Calculated properties

Q: What does PBEsol on HSE06 geometries give for Os on Zr's site in monoclinic ZrO2 (space group P21/c) (charge -1, spin 1/2, about C1 symmetry, nucleus: O with 3 Zr at 2.09 to 2.15 Å, 2.74 Å from the atom with the most spin)?
A: The ¹⁷O isotropic hyperfine coupling constant is -29.7 MHz, the ¹⁷O anisotropic hfi parameter (A∥ − a)/2 is -7.02 MHz, the nuclear quadrupole coupling constant of ¹⁷O is 0.95 MHz and the net spin within the atom's Voronoi cell is 0.055 electrons.

Q: What does HSE06 give for the Ir_Hf defect in monoclinic hafnium oxide (charge 0, spin 1/2, about C1 symmetry, nucleus: O with 1 Ir at 2.09 Å and 3 Hf at 2.17 to 2.29 Å, 2.09 Å from the atom with the most spin)?
A: The ¹⁷O isotropic hyperfine coupling constant is -12.4 MHz, the ¹⁷O anisotropic hfi parameter (A∥ − a)/2 is -7.15 MHz, the nuclear quadrupole coupling constant of ¹⁷O is -4.18 MHz, the EFG asymmetry parameter η is 0.29, the net spin within the atom's Voronoi cell is 0.040 electrons and the s-orbital spin population in the atom's PAW sphere is 0.002 electrons.

Task: estimate the r2SCAN on HSE06 geometries result for a nearest-neighbor La_Al–Y_Al pair in corundum (alumina) (charge +2, spin 1, about C1 symmetry, nucleus: O with 4 Al at 1.86 to 1.99 Å, 2.55 Å from the atom with the most spin) (remark: in a test radical the isotropic part was over 25% off the all-electron value).
Answer: ¹⁷O isotropic hyperfine coupling constant -3.46 MHz and ¹⁷O anisotropic hfi parameter (A∥ − a)/2 -4.03 MHz

Task: estimate the r2SCAN on HSE06 geometries result for a nearest-neighbor Al_Zr–Ti_Hf pair in HZO (space group Pc, no. 7) (polar orthorhombic phase, Hf and Zr in alternate (001) planes, charge 0, spin 1/2, about C1 symmetry, nucleus: O with 1 Al at 1.98 Å, 1 Zr at 2.03 Å and 1 Hf at 2.14 Å, 2.47 Å from the atom with the most spin) (remark: a lower, rearranged state exists; in a test radical the isotropic part was over 25% off the all-electron value).
Answer: ¹⁷O isotropic hyperfine coupling constant -23.4 MHz and ¹⁷O anisotropic hfi parameter (A∥ − a)/2 -20.2 MHz

Task: estimate the HSE06 result for the Re_Ga defect in β-gallium oxide (space group C2/m, no. 12) (charge +2, spin 1, on the Ga site with 6 O at a mean 2.00 Å, about C1 symmetry, nucleus: O with 2 Ga at 1.87 to 2.01 Å and 1 Re at 1.98 Å, 1.98 Å from the atom with the most spin).
Answer: ¹⁷O isotropic hyperfine coupling constant -4.79 MHz, ¹⁷O anisotropic hfi parameter (A∥ − a)/2 -6.27 MHz, nuclear quadrupole coupling constant of ¹⁷O 5.07 MHz, EFG asymmetry parameter η 0.44, net spin within the atom's Voronoi cell 0.131 electrons and s-orbital spin population in the atom's PAW sphere 0.002 electrons